{"formula": "NbWS4", "sg": "Pmma", "case": "sheet, 1 layer", "xc": "r2SCAN+D3(BJ)", "energy of cleavage [J/m²]": 0.5}
{"formula": "Ge5SiP6", "sg": "Cm", "case": "sheet, 1 layer", "xc": "PBE+D3(BJ)", "energy of cleavage [J/m²]": 0.5}